{"formula": "CuAl2-type Ta2Ni", "xc": "DFT (PBEsol)", "N(E) within ~0.2 eV of E_F [states/eV per atom]": 0.972}
{"formula": "cobalt tetraphosphide (CoP4)", "sg": "Immm, #71", "xc": "DFT (PBEsol)", "N(E) within ~0.2 eV of E_F [states/eV per atom]": 0.459}
{"formula": "sudburyite (palladium antimonide)", "sg": "P6_3/mmc, #194", "case": "pressure: 4 GPa", "xc": "DFT (PBEsol)", "N(E) within ~0.2 eV of E_F [states/eV per atom]": 0.444, "mean magnitude of the group velocity on the Fermi surface [10⁵ m/s]": 7.635, "direction-averaged Drude plasma frequency [eV]": 6.810, "in-plane Drude plasma frequency [eV]": 6.863, "ω_p ∥ c [eV]": 6.704, "direction-averaged ρλ [10⁻¹⁶ Ω m²]": 10.19}
{"formula": "TiMoRu2", "sg": "P4/mmm, #123", "case": "ε_[001] = +3%, uniaxial", "xc": "DFT-LDA", "N(E) within ~0.2 eV of E_F [states/eV per atom]": 0.767, "mean magnitude of the group velocity on the Fermi surface [10⁵ m/s]": 4.494}